First-principles data

Compound, Symmetry, Method, Remark, Result, measured
Cu3 Ga4 In1 Sr2, "P-4m2, no. 115", DFT (r2SCAN), -, compression modulus 67 GPa, -
Ag1 Ge1 Sr2, "P21/m, no. 11", DFT (r2SCAN), -, average Bader charge of Sr 1.32 e; average Bader charge of Ag -1.06 e; average Bader charge of Ge -1.59 e, -
BaCuSi4O10, P4/ncc, DFT (r2SCAN), -, G-modulus 30.1 GPa; elastic modulus 81.4 GPa; Poisson's ratio ν 0.35; mass density 3.47 g/cm3; bulk modulus 87.3 GPa; universal anisotropy index A^U 0.91, "density 3.57 g/cm³ (effenbergerite, measured specific gravity, natural mineral)"
As1 Pt5 Tl1, "P4/mmm, no. 123", DFT (r2SCAN), -, stiffness matrix element C11 256 GPa; stiffness matrix element C12 196 GPa; stiffness matrix element C13 158 GPa; stiffness matrix element C33 275 GPa; stiffness matrix element C44 49.9 GPa; stiffness matrix element C66 92.3 GPa, -
Ga3 Ti5 Zn1, "P63/mcm, no. 193", DFT (r2SCAN), -, Ti 3d PDOS per atom integrated over occupied states 3.0; DOS-weighted average of E − EF over occupied Ti 3d states -1.34 eV; Zn 3d PDOS per atom integrated over occupied states 9.9; DOS-weighted average of E − EF over occupied Zn 3d states -7.56 eV; Ga 4s PDOS per atom integrated over occupied states 1.2; DOS-weighted average of E − EF over occupied Ga 4s states -6.66 eV, -
Ni4 Sn1 U1, "F-43m, no. 216", DFT (r2SCAN), -, average volume per atom 14.4 Å³/atom, -
La2Pt3Ga, Fmmm, DFT (r2SCAN), -, worst-axis resistivity scaling figure of merit ρ0 × λ 28.4 ×10⁻¹⁶ Ω m², -
RbSbP2S6, P21, r2SCAN+rVV10, -, energy separation between the two highest valence bands 0.04 eV, -
Co3 Cu1 Ga4, "P4/mmm, no. 123", DFT (r2SCAN), -, total magnetic moment per atom 0.00 μB per atom, -
Ag1 As2 La1, "Pbcm, no. 57", DFT (r2SCAN), -, stiffness matrix element C11 139 GPa; stiffness matrix element C12 49.4 GPa; stiffness matrix element C13 38.7 GPa; stiffness matrix element C22 108 GPa; stiffness matrix element C23 43.5 GPa; stiffness matrix element C33 147 GPa, -
Ba2 La1 O6 Pu1, "P21/c, no. 14", r2SCAN shifted to the HSE06 gap, -, "principal refractive index at 589 nm (axis nearly normal to the ab plane) 2.04; n (E ∥ b, λ = 589 nm) 2.05; n(589 nm) at 3° from the a axis 2.06", -
Ba1 Fe4 O7 Yb1, "P21, no. 4", r2SCAN+U, -, hole eff. mass (b direction) 10 mₑ; m* of holes at 21° from the normal to (100) 36 mₑ, -
Ga3 H2 V7, "Cmmm, no. 65", DFT (r2SCAN), -, interband part of Im ε(ω) at a photon energy of 0.5 eV 78; interband part of Im ε(ω) at a photon energy of 0.75 eV 55; interband part of Im ε(ω) at a photon energy of 1 eV 46; interband part of Im ε(ω) at a photon energy of 1.25 eV 38; interband part of Im ε(ω) at a photon energy of 1.5 eV 33; interband part of Im ε(ω) at a photon energy of 2 eV 24, -
Au2 Nb3, "I4/mmm, no. 139", DFT (r2SCAN), -, absorption cross section per unit volume of a small sphere in water from 400 to 700 nm 14 μm²/μm³; absorption cross section per unit volume of a small sphere in water from 700 to 1350 nm 4.2 μm²/μm³, -
FeZn2Al, I4/mmm, DFT (r2SCAN), -, G-modulus 63.2 GPa; elastic modulus 161 GPa; Poisson's ratio ν 0.28; mass density 6.77 g/cm3; bulk modulus 119 GPa; universal anisotropy index A^U 1.9, -
Ta4InSnC2, P-6m2, DFT (r2SCAN), -, L* value 74; a* (CIELAB colour) 2; b* coordinate in CIELAB colour space 2; chroma in the CIE L*a*b* colour space 3, -
Li4 S8 Ti3, "R-3m, no. 166", DFT (r2SCAN), -, conduction-band effective mass 0.67 mₑ, -
AuZn15, P-6m2, DFT (r2SCAN), -, spectral extent of optical hyperbolicity 0.00 eV; average imaginary part of the interband relative permittivity (800–2500 nm) 46, -
S8 Sc3 Zr2, "C2/m, no. 12", DFT (r2SCAN), -, Sc 3d PDOS per atom integrated over occupied states 1.6; Zr 4d PDOS per atom integrated over occupied states 2.6; S 3p PDOS per atom integrated over occupied states 4.7; DOS-weighted average of E − EF over occupied S 3p states -3.77 eV, -
Ca2NiCu, P21/m, DFT (r2SCAN), -, spectral extent of optical hyperbolicity 0.00 eV; average imaginary part of the interband relative permittivity (800–2500 nm) 27, -
La2RuIr3Ga4, P-4m2, DFT (r2SCAN), -, ⟨V_Bader⟩(La) 20.7 Å^3; ⟨V_Bader⟩(Ru) 19.3 Å^3; ⟨V_Bader⟩(Ir) 24.6 Å^3; ⟨V_Bader⟩(Ga) 13.8 Å^3, -
Ag1 Cu3, "P-1, no. 2", DFT (r2SCAN), -, compression modulus 141 GPa, -
Ba1 Ga4 Pt3, "P4/mmm, no. 123", DFT (r2SCAN), -, Ba 5p PDOS per atom integrated over occupied states 5.9; DOS-weighted average of E − EF over occupied Ba 5p states -13.23 eV; Pt 5d PDOS per atom integrated over occupied states 9.1; DOS-weighted average of E − EF over occupied Pt 5d states -3.50 eV; Ga 4s PDOS per atom integrated over occupied states 1.2; DOS-weighted average of E − EF over occupied Ga 4s states -6.59 eV, -
C13H9CoN5O5, "C2/c, no. 15", r2SCAN+rVV10, -, stiffness matrix element C11 130 GPa; stiffness matrix element C12 24.1 GPa; stiffness matrix element C13 26.3 GPa; stiffness matrix element C22 77.0 GPa; stiffness matrix element C23 22.1 GPa; stiffness matrix element C33 35.5 GPa, -
TiRh2, Pnma, DFT (r2SCAN), -, worst-axis resistivity scaling figure of merit ρ0 × λ 31.3 ×10⁻¹⁶ Ω m², -
Ge1 K1 S1 Te2 Tl1, "C2/m, no. 12", r2SCAN+rVV10, -, K 3p PDOS per atom integrated over occupied states 6.0; centroid of the occupied K 3p PDOS (E_VBM = 0) -13.92 eV; Tl 6s PDOS per atom integrated over occupied states 1.9; centroid of the occupied Tl 6s PDOS (E_VBM = 0) -4.67 eV; Tl 6p PDOS per atom integrated over occupied states 1.1; Ge 4s PDOS per atom integrated over occupied states 1.3, -
Ca1 Ir1 N1 Si1, "P4/nmm, no. 129", DFT (r2SCAN), -, bare Drude plasma energy 2.48 eV; lowest bare plasma energy over all polarisations 1.17 eV; position of the lowest plasmon resonance 18.12 eV; solar absorptance at zero transmittance 59 %; luminous transmittance T_lum for a 10 nm thin film 48 %; spectral extent of optical hyperbolicity 0.09 eV, -
Ga9 Sn1 Y2, "P4/mmm, no. 123", DFT (r2SCAN), elastically unstable, mass density 6.50 g/cm3, -
Au2 Cu8 Ni1, "C2/m, no. 12", DFT (r2SCAN), -, interband part of Im ε(ω) at a photon energy of 0.5 eV 50; interband part of Im ε(ω) at a photon energy of 0.75 eV 19; interband part of Im ε(ω) at a photon energy of 1 eV 20; interband part of Im ε(ω) at a photon energy of 1.25 eV 20; interband part of Im ε(ω) at a photon energy of 1.5 eV 15; interband part of Im ε(ω) at a photon energy of 2 eV 12, -
Ba1 Mg3, "Fm-3m, no. 225", DFT (r2SCAN), -, nearest-neighbour bond length d(Ba–Mg) 3.41 Å; first-neighbor distance r(Mg–Mg) 3.41 Å, -
Fe1 O5 Se2, "C2/c, no. 15", r2SCAN+U, -, conduction-band effective mass 4.50 mₑ, -
Bi4 Cu1 La2 Ni1, "P-4m2, no. 115", r2SCAN+rVV10, -, theoretical band gap in the presence of spin-orbit coupling 0.00 eV, -